Q: What does r2SCAN give for an isolated 1.44 nm thick (110) slab of RuSi (space group Pm-3m) (7-layer slab at 300 K, current in the [1-10] direction) (remark: not checked against measurements)?
A: The ballistic electrical conductance per unit transverse length is 8.65 G₀/nm, the ballistic electrical conductance divided by cross-section area is 0.465 ×10¹⁵ S/m², the area-normalized ballistic conductance relative to bulk is 1.08 and the conductivity ratio σ/σ_bulk assuming equal, constant relaxation times is 0.786.

Q: What does rev-vdW-DF2 give for the reaction CH3CH2I* → CH2CH2I* + H* on Mo(110) precovered with 5.3 Br per nm² (1.12 nm² cell) (remark: this method missed its lab check on clean surfaces' barriers; the layer rearranges into a higher form than its reference, and a lower one may exist; the clean surface's value is doubtful; the saddle is mainly another motion than the bond's breaking; further bonds break past the saddle)?
A: The coverage-induced shift of the transition-state energy from its clean-surface value, both relative to the gas phase is 0.78 eV.

Task: estimate the r2SCAN result for P-doped ZnTe (F-43m, 2.8×10²⁰ cm⁻³, 1.56% of Te sites substituted) (periodic dopant array, charge state q = 0, cell fixed to the undoped r2SCAN+rVV10 lattice, no SOC) (remark: not checked against measurements).
Answer: root-mean-square matrix element for hole scattering by dopants, multiplied by the cell volume, at wavevector transfer 0.45 Å⁻¹ and 0.14 eV from the band edge 20 eV Å³

Task: estimate the LAK with a full core hole on r2SCAN geometries result for the O atom (of those within 4 Å) whose 1s level changes most at an O vacancy (charge 0) in non-crystalline In–Ga–Zn oxide with [In]:[Ga]:[Zn] = 1:4:1 (remark: such values missed their lab check; a learned potential made the glass; some sites may ionize in a larger cell; some sites include a lasting rearrangement of the glass).
Answer: O K-edge onset for O bonded to 1 In + 1 Ga + 1 Zn (σ = 0.25 Mb, 1 eV broadening, calibrated to expt. ZnO peak, avg. of 3 sites) 531.76 eV, center of gravity of the O K-edge absorption from 528 to 548 eV (mean of 32 sites, 1 eV broadening, energy scale calibrated to the measured ZnO peak) 538.68 eV, min E_centroid across 32 sites for O K-edge XAS (528–548 eV, 1 eV broadening, calibrated on the measured ZnO peak) 538.32 eV, highest of 32 site-resolved oxygen K-edge absorption centroids (taken from 528 to 548 eV, spectra broadened by 1 eV and calibrated to the experimental ZnO peak) 539.66 eV, 1-standard-deviation spread in the center of gravity of the O K-edge absorption spectrum over 32 sites 0.29 eV and spectral center of mass of the oxygen K-edge XAS within 528–548 eV, after 1 eV broadening and alignment to the measured ZnO peak, mean over the 8 oxygen sites 3-fold coordinated by gallium 538.79 eV

Q: What does LAK on r2SCAN geometries give for an O atom (bonded to 1 In, 1 Ga and 1 Zn; 2.47 Å from the defect) at interstitial H (charge -1; as H on metal; nearest metals In at 1.8 Å, In at 2.3 Å, Ga at 2.4 Å, Ga at 2.7 Å and Ga at 3.1 Å) in non-crystalline In–Ga–Zn oxide with [In]:[Ga]:[Zn] = 1:3:2 (remark: such values missed their lab check; a learned potential made the glass; usually not the lowest form at this charge; includes a lasting rearrangement of the glass; the sign means little, as η is near 1)?
A: The ¹⁷O quadrupole coupling constant (C_Q) is -4.77 MHz.

Q: What does DD-PBE0 on HSE06 geometries give for a defect pair of lanthanum incorporated on the aluminum sublattice and carbon incorporated on the aluminum sublattice (LaAl–CAl) in corundum (Al2O3) (charge 0, spin 1/2, about C1 symmetry, nucleus: La with 10 O at 2.11 to 2.97 Å, part of the defect, 3.17 Å from the atom with the most spin)?
A: The local spin population from Voronoi analysis is 0.004 electrons.

Task: estimate the HSE06 result for potassium incorporated on the aluminum sublattice (KAl) in wurtzite AlN (space group P6_3mc) (charge +1, spin 3/2, about C3v symmetry, nucleus: N with 3 Al at 1.89 to 1.91 Å and 1 K at 2.33 Å, with the most spin, mean of 3 alike) (remark: a state with opposed spins is lower; the ground state is unsure).
Answer: ¹⁴N isotropic hyperfine coupling constant 7.72 MHz, ¹⁴N dipolar HFCC A_dip (A∥ = A_iso + 2A_dip) 12.7 MHz, C_Q(¹⁴N) 5.32 MHz, nuclear quadrupole coupling asymmetry η 0.03, local spin population from Voronoi analysis 0.805 electrons and local s-channel spin population (PAW-sphere projection) 0.019 electrons

Q: What does r2SCAN on HSE06 geometries give for technetium incorporated on the germanium sublattice (TcGe) in tetragonal GeO2 (charge +1, spin 1, about C2h symmetry, nucleus: O with 2 Ge at 1.88 to 1.92 Å and 1 Tc at 1.94 Å, 1.94 Å from the atom with the most spin, mean of 2 alike) (remark: the ground state is unsure)?
A: The e²qQ/h for ¹⁷O is 5.87 MHz and the local spin population from Voronoi analysis is 0.099 electrons.

Task: estimate the rev-vdW-DF2 result for H2 on the (111) surface of iridium precovered with 7.8 CO species per nm² (simulation cell of 1.03 nm² in the surface plane).
Answer: Bader net charge Q_ads 0.01 e, adsorption-induced work function change -0.01 eV and upper end of the adsorbate's harmonic vibrational spectrum 4298 1/cm

Q: What does binary-encounter-Bethe (BEB) theory on G0W0 levels//ωB97X-D3(BJ) give for gaseous Co(SiCl3)(CO)4 (name: tetracarbonyl(trichlorosilyl)cobalt) (remark: not checked against measurements)?
A: The total electron-impact ionization cross section Q_ion(70 eV) is 26.4 Å², the total electron-impact ionization cross section Q_ion(100 eV) is 26.7 Å², the total electron-impact ionization cross section Q_ion(200 eV) is 22.6 Å², the total electron-impact ionization cross section Q_ion(500 eV) is 14.1 Å² and the total electron-impact ionization cross section Q_ion(1000 eV) is 8.74 Å².

Task: estimate the PBEsol on r2SCAN geometries result for a recoiling Te atom in Sb2Te3 (tetradymite structure, bonded to 3 Sb, 140-atom cell at 0 K, at r2SCAN+rVV10's lattice, kicked about 3° off the line of one of its bonds, away from that neighbour, 86° from pointing at a bonded neighbour, 122° from the c axis, on a line that passes 1.2 Å from the Te atom 3.7 Å ahead, one trajectory after a recoil of 11.9 eV) (remark: not checked against measurements).
Answer: max. PE over trajectory frames (perfect lattice taken as zero) 8.12 eV

Task: estimate the CCSD(T)//ωB97X-D3(BJ) result for the protonolysis reaction Hf(CH3O)4(g) + PH3(g) → Hf(CH3O)3(PH2)(g) + CH3OH(g) (remark: the same calculation in ωB97M-V missed its lab check on transition metals' reaction enthalpies).
Answer: H(products) − H(reactants) at 298 K 110.4 kJ mol⁻¹

Task: estimate the r2SCAN on r2SCAN+rVV10 geometries result for a surface N atom (bonded to 3 Ga, and to Si of the adsorbate; 0.1 Å above the adsorbate-free surface's top heavy atom) beside reacted SiH3(NiPr2) (split into C6H16NSi (on Ga and N) and H (on Ga)) on pristine GaN (10-10) facet (surface concentration Γ = 1.01 nm⁻²) (remark: other products may be lower).
Answer: ground-state Bader charge of N -1.89 e and QTAIM charge of N in the presence of the core hole, including the hole's charge -1.51 e

Q: What does DD-RSH-CAM give for Rh on Al's site in InAl3P4 (space group P-43m) (an ordered alloy)?
A: The zero-phonon transition energy for electron capture by the q = +1 defect is 1.81 eV, the reorganisation energy λ for electron capture by a centre of charge +1 is 0.17 eV, the average vibrational quantum for electron capture by a centre of charge +1 is 34 meV, the lower bound on the Huang–Rhys factor S for electron capture in charge state +1 is 5.1, the classical barrier for nonradiative electron capture in the +1 charge state is 3.88 eV and the PL peak position for radiative electron capture by the +1 charge state is 1.64 eV.

Task: estimate the r2SCAN result for one S atom captured by the Al monovacancy in TiAlN2 (space group I4_1/amd) (S with 2 NN N, one host atom moved: Ti_Ti → Ti_Al).
Answer: d_min(S-N) 1.68 Å and distance from S to the nearest ideal Ti lattice site (vacant) 1.06 Å

Task: estimate the ωB97M-V//ωB97X-D3(BJ) result for an intermediate of the gas-phase ligand exchange Ni(Me-amd)2 + AlH3 → NiH(Me-amd) + AlH2(Me-amd) (singlet, with both the old and the new bonds; Me-amd: N,N'-dimethylacetamidinate) (remark: not checked against measurements; spin-contaminated).
Answer: ΔH(298 K) relative to separated reactants -217.4 kJ mol⁻¹

Q: What does PBEsol ΔSCF on r2SCAN+rVV10 geometries give for an Al atom (in C4H10AlO; bonded to O and C, and to 2 N of the surface) of the adsorbed product of the step N-H* + AlMe2(OiPr) → N-AlMe(OiPr)* + CH4 on α-cristobalite SiO2(101) with 4.9 NH2 per nm² (coverage 0.61 per nm²) (remark: not checked against measurements; one of several forms of this termination; the surface is metastable, as it has a lower form; the product may have lower forms)?
A: The relative Al 2p3/2 binding energy (zero at Al bonded to O and 2 C in gas-phase Me2AlOiPr) is -1.91 eV.

Task: estimate the HSE06 result for interstitial O in the HfO2/Si(001) interface region (0.5 Å into the amorphous HfO2 from interface 1, the upper (001) face of Si against HfO2, bonded to 1 Hf + 2 Si at charge 0, bonded to 1 Hf + 1 Si at charge -2) (remark: one site in one model; one charge is only metastable; includes a wider rearrangement of the stack; the defect moves or rebonds away from this site; not converged with the cell's size; this method missed its lab check).
Answer: trap energy E_T − E_V for the 0/-2 transition, referenced to the Si valence band 1.67 eV, thermodynamic transition level (0/-2), energy below the conduction band minimum of Si -0.54 eV, (0/-2) charge transition level above the VBM of amorphous HfO2 3.86 eV and energy from the 0/-2 transition level up to the amorphous HfO2 CBM 1.70 eV

Task: estimate the optB88-vdW//rev-vdW-DF2 result for the reaction HCOOH* → COOH* + H* on Rh(100) (remark: the same calculation in rev-vdW-DF2 missed its lab check).
Answer: activation barrier relative to the adsorbed reactant 0.32 eV and saddle-point energy with respect to the gaseous reactant -0.51 eV

Task: estimate the r2SCAN on HSE06 geometries result for La on Zr's site next to Si on Zr's site in monoclinic ZrO2 (space group P21/c) (charge 0, spin 1/2, about C1 symmetry, nucleus: Si with 4 O at 1.63 to 1.69 Å, part of the defect, 3.07 Å from the atom with the most spin) (remark: a lower, rearranged state exists; the isotropic part lacks core polarization).
Answer: isotropic hyperfine interaction with the ²⁹Si nucleus 10.7 MHz and ²⁹Si dipolar hyperfine coupling T (A∥ = a_iso + 2T) -0.37 MHz

Task: estimate the r2SCAN result for a Ga atom (bonded to 4 O; 2.85 Å from the defect) at interstitial H (charge +1; as a hydroxyl; nearest metals Ga at 2.4 Å, In at 2.6 Å, Ga at 2.8 Å, Ga at 2.9 Å and In at 3.0 Å) in amorphous In-Ga-O with In:Ga = 2:1 (remark: such values missed their lab check; a learned potential made the glass).
Answer: C_Q (e²qQ/h) of ⁷¹Ga -17.2 MHz and asymmetry parameter of the nuclear quadrupole interaction 0.49

Q: What does PBEsol ΔSCF on r2SCAN+rVV10 geometries give for an F atom (bonded to C; one of 5 alike) of intact adsorbed hexafluoroacetylacetone (enol) on pristine (101) facet of anatase TiO2 (surface concentration Γ = 0.86 nm⁻²) (remark: its lab check passed, but had no case like this; at best metastable, as a reacted form is lower)?
A: The F 1s core-level binding energy (CLBE, from the surface's pre-adsorption vacuum level, aligned to one measured peak) is 693.59 eV.

Task: estimate the HISS result for a Ga dangling bond with three N back-bonds plus an added S atom near the interface between SiO2 and the polar faces of GaN (0.7 Å deep in GaN, interface 1, Ga-face (0001) GaN/SiO2) (remark: one site in one model; the site was built around H, so may be tight; a lower structure may be missing; the passivant also bonds to other atoms; not checked against measurements).
Answer: passivation reaction energy (negative if exothermic) exchanging atoms with orthorhombic S8 (Fermi level at mid-gap of GaN) 0.10 eV and passivation reaction energy (negative if exothermic) from H2S, releasing H2 (Fermi level at mid-gap of GaN) 0.60 eV

Q: What does transition-state theory on PBEsol with r2SCAN+rVV10's prefactor give for a single Sn adatom at an A step (with a square microfacet) of Cu(111) (remark: the same calculation in r2SCAN+rVV10 missed its lab check on barriers; the prefactor is assumed, and may be tenfold off)?
A: The per-path rate constant for interlayer exchange down the step at 25 °C is 1.5e+08 s⁻¹, the per-path rate constant for interlayer exchange down the step at 100 °C is 9.4e+08 s⁻¹, the per-path rate constant for interlayer exchange down the step at 250 °C is 7.3e+09 s⁻¹ and the per-path rate constant for interlayer exchange down the step at 400 °C is 2.3e+10 s⁻¹.